Compound, Space group, Case, Theory, Remark, Defect formation energy [eV]
defect chalcopyrite CdAl2S4, I-4, "neutral S vacancy, 35-atom cell, from the pure elements", PBEsol, -, 3.21
double perovskite Cs2AgInBr6, Fm-3m, "neutral Ag-on-In antisite, 40-atom cell, from the pure elements", MS2, doubtful: it includes the strain energy of another functional's geometry, 2.67
GaAl4N5, C2/m, "neutral N interstitial, 30-atom cell, from the pure elements", PBE, -, 4.84
MgZnO2, P3m1, "neutral O vacancy (next to 1 Mg and 3 Zn), 36-atom cell, from the pure elements", PBE+D3(BJ), doubtful: it includes the strain energy of another functional's geometry, 4.08
phenacite-type trigermanium tetranitride, -, "neutral nitrogen vacancy (VN) (site 1 of 2), in the nitrogen-rich limit, using a cell of 28 atoms", WC, doubtful: it includes the strain energy of another functional's geometry, 2.58
trigonal Se4SnTi, #156, "neutral selenium antisite on the tin site (SeSn), 24-atom supercell, referenced to the pure elements", PBE+D3(BJ), -, 1.38
rhombohedral scandium sesquitelluride, #166, "neutral scandium vacancy (VSc), in the tellurium-rich limit, using a cell of 35 atoms", MACE-MPA-0+D3(BJ) (machine-learned potential), -, 0.92
cubic AgAlF6KRb, #216, "neutral potassium vacancy (VK), 40-atom supercell, referenced to the pure elements", PBE, doubtful: it includes the strain energy of another functional's geometry, 4.45
trigonal S4TiZr, #164, "neutral zirconium vacancy (VZr), 24-atom supercell, referenced to the pure elements", vdW-DF-C09, doubtful: it includes the strain energy of another functional's geometry, 8.72
orthorhombic ReTa, #65, "neutral tantalum vacancy (VTa), in the rhenium-rich limit, using a cell of 32 atoms", r2SCAN, -, 3.00
tetragonal dihafnium silicide, #140, "neutral hydrogen interstitial defect (H_i), in the silicon-rich limit, using a cell of 24 atoms", MACE-MPA-0 (machine-learned potential), -, -0.66
tetragonal Al4CuPt, #97, "neutral copper vacancy (VCu), 24-atom supercell, referenced to the pure elements", PBEsol, -, 1.07
LiAsSe2, C2/m, "neutral Li interstitial, 32-atom cell, from the pure elements", r2SCAN, -, -1.26
cubic CdLi3, #225, "neutral cadmium antisite on the lithium site (CdLi) (next to 8 Li), in the lithium-rich limit, using a cell of 32 atoms", PET-MAD-S 1.6 (machine-learned potential), -, 0.45
Y3TlP4, Pm-3m, "neutral P vacancy (next to 6 Y), 32-atom cell, from the pure elements", MACE-MPA-0 (machine-learned potential), -, 2.56
trigonal Al2COZr4, #164, "neutral carbon vacancy (VC), 32-atom supercell, referenced to the pure elements", PBEsol, -, 2.97
MoS6W2, -, "neutral tungsten vacancy (VW) (site 1 of 2) in a sheet, 27-atom supercell, referenced to the pure elements", MACE-MPA-0 (machine-learned potential), -, 4.43
In3GaSe4, P3m1, "neutral Ga interstitial, 32-atom cell, from the pure elements", PBE+D3(BJ), doubtful, 1.09
hexagonal MoN2W, #194, "neutral molybdenum antisite on the tungsten site (MoW), 32-atom supercell, +0.75% in-plane biaxial strain, (0001)-oriented in the ordered crystal's frame, pure-element reservoirs", SCAN, doubtful: it includes the strain energy of another functional's geometry, -0.75
tetragonal PPbSY, #123, "neutral interstitial sulfur (S_i), 32-atom supercell, referenced to the pure elements", PET-OMAD-S (machine-learned potential), -, 0.98
2H-stannic sulfide, -, "neutral tin antisite on the sulfur site (SnS), (0001) biaxial strain ε = +1%, 27-atom cell, Sn-rich limit", rev-vdW-DF2, doubtful: it includes the strain energy of another functional's geometry, 1.35
monoclinic O8Si3Ti, #10, "neutral titanium vacancy (VTi), 48-atom supercell, referenced to the pure elements", SevenNet-l3i5 (machine-learned potential), -, 12.77
trigonal C4NbSi3, #156, "neutral silicon vacancy (VSi) (site 1 of 3), 32-atom supercell, referenced to the pure elements", optB88-vdW, doubtful: it includes the strain energy of another functional's geometry, 6.19
HfTiW4, F-43m, "neutral Hf-on-W antisite, 24-atom cell, from the pure elements", PBE, -, 0.85
monoclinic GePt2Si, #6, "neutral interstitial silicon (Si_i), 32-atom supercell, referenced to the pure elements", r2SCAN, -, 3.69
trigonal C2SiW, #156, "neutral carbon vacancy (VC) (next to 4 Si), 32-atom supercell, -0.5% in-plane biaxial strain, (0001)-oriented in the ordered crystal's frame, pure-element reservoirs", PW91, doubtful: it includes the strain energy of another functional's geometry, 2.31
tetragonal CsAuCl3 perovskite, I4/mmm, "neutral O interstitial, 30-atom cell, from the pure elements", PBEsol, -, 1.03
trigonal Ga3Pt2, #164, "neutral interstitial gallium (Ga_i), in the platinum-rich limit, using a cell of 30 atoms", r2SCAN, -, 2.91
PbBr2, P3m1, "neutral Pb interstitial, 36-atom cell, Br-rich", LDA, doubtful: it includes the strain energy of another functional's geometry, 4.80
orthorhombic KLaO6Ti2, #38, "neutral potassium vacancy (VK), 40-atom supercell, referenced to the pure elements", r2SCAN+D3(BJ)-ATM, doubtful: it includes the strain energy of another functional's geometry, 4.88
EuFe2As2, I4/mmm, "neutral As vacancy, 25-atom cell, from the pure elements", PBEsol, doubtful, 3.60
trigonal CTaV, #156, "neutral tantalum antisite on the vanadium site (Ta_V), 27-atom supercell, referenced to the pure elements", LDA, doubtful: it includes the strain energy of another functional's geometry, -0.33